MnFeNi2 (space group Pmm2), -1.2% uniaxial strain along [100] / SCAN / calculated band gap 0.00 eV
SrHfO3 (space group Cmcm) / PBE0@PBE / calculated band gap 6.54 eV; vs experimental value: SrHfO3 (cubic perovskite, Pm-3m): band gap = 6.1 eV